First-principles data

When BeCo4GeB2 [I4/mcm] is calculated with r2SCAN, the bulk elastic modulus is 206 GPa.
When LaBiSc2O6 [Pmc21] is calculated with HSE06, the volume is 13.2 A^3/atom.
When TiAl2Mg2BaSi2O12 [C2] is calculated with r2SCAN, the E_f is -3.25 eV atom⁻¹.
We ran HSE06 on Ga4CuNa3Si8O24 [P2] and found that its bandgap calculated with spin–orbit coupling (SOC) is 3.49 eV.
When Be2MgTe2Se [P3m1] is calculated with r2SCAN+rVV10, the volume is 23.7 A^3/atom.
We ran r2SCAN on AlAu2Co2Ti2 [I4/mmm] and found that its magnetic moment per atom is 0.00 μ_B/atom.
We ran r2SCAN+rVV10 on CaHg3Cd3O7HCl [Cm] and found that its shear modulus of elasticity is 16 GPa and its Young's modulus of elasticity is 42 GPa.
When rock salt manganese telluride [Fm-3m] is calculated with r2SCAN+rVV10, the magnetic moment per atom is 0.00 μ_B/atom.